First-principles data

formula	system	method	remark	vacuum level at the polarization's positive face minus that at its negative face [eV]
freestanding (111)-oriented Hf0.5Zr0.5O2 thin film 5 cation layers thick, cut from the ferroelectric orthorhombic Pca2_1 phase	polar axis c, Hf and Zr in alternate planes, with 2 H2O taken up on each face and 1 × (H⁺ taken off on the positive face and H⁺ added on the negative face) per 45 Å² cell	PBEsol on r2SCAN+rVV10 geometries	not checked against measurements; sensitive to the arrangement of H	-0.03
a free-standing (101) film of 8 cation layers cut from polar orthorhombic (Pca21) ZrO2	polar axis c, with 3 NH3 taken up on each face per 37 Å² cell	r2SCAN on r2SCAN+rVV10 geometries	not checked against measurements; it may have no barrier to the lower form; sensitive to the arrangement of H; only metastable	-1.87
a free-standing (001) film of 6 cation layers cut from polar orthorhombic (Pca21) HfO2	polar axis c, at -3% biaxial strain, with 1 × (OH⁻ added on the positive face and H⁺ added on the negative face) per 25 Å² cell	r2SCAN on r2SCAN+rVV10 geometries	not checked against measurements; sensitive to the arrangement of H	-0.60